## In-on-Si substitutional defect near the amorphous SiO<sub>2</sub>/amorphous InGaZnO<sub>4</sub> heterointerface, d = 2.1 Å from interface 2 into a-SiO<sub>2</sub>, local coordination 4 × O
r2SCAN meta-GGA results
remark: one site in one model; shallow levels aren't counted; includes a wider rearrangement of the stack
equilibrium charge state for E<sub>F</sub> = E<sub>VBM</sub> of a-InGaZnO<sub>4</sub>: 1 e
stable charge state with the Fermi level at the conduction band minimum of a-InGaZnO<sub>4</sub>: -1 e

## oxygen interstitial near the heterointerface of an amorphous HfO<sub>2</sub> film on amorphous InGaZnO<sub>4</sub>, distance 0.0 Å into a-HfO<sub>2</sub> from interface 1, bonding: 2 O (q = +2), 1 Ga + 1 Hf + 1 Zn (q = -2)
r2SCAN meta-GGA results
remark: one site in one model; shallow levels aren't counted; includes a wider rearrangement of the stack; the defect moves or rebonds away from this site; its depth differs with its charge
equilibrium charge state for E<sub>F</sub> = E<sub>VBM</sub> of a-InGaZnO<sub>4</sub>: 1 e
stable charge state with the Fermi level at the conduction band minimum of a-InGaZnO<sub>4</sub>: -2 e

## Cu-on-Ga substitutional defect near the amorphous Al<sub>2</sub>O<sub>3</sub>/amorphous InGaZnO<sub>4</sub> heterointerface, d = 0.5 Å from interface 2 into a-InGaZnO<sub>4</sub>, local coordination 5 × O
HSE06 hybrid DFT results
remark: one site in one model; shallow levels aren't counted
equilibrium charge state for E<sub>F</sub> = E<sub>VBM</sub> of a-InGaZnO<sub>4</sub>: 0.00 e
stable charge state with the Fermi level at the conduction band minimum of a-InGaZnO<sub>4</sub>: -1 e